rhombohedral Li₅NCl₂ (space group #166), 300 K by DFT-r2SCAN => median mean free path of heat carriers 4.0 nm, median heat-carrier speed 3.1 km s⁻¹, median phonon scattering time for heat-carrying modes 1.5 ps
orthorhombic barium titanate by DFT-r2SCAN => per cent change in a-axis length for a unit-cell volume change of 1 per cent 0.07, percent change in lattice parameter b per 1% change in volume 0.42, percent c-axis strain at 1% volumetric strain 0.51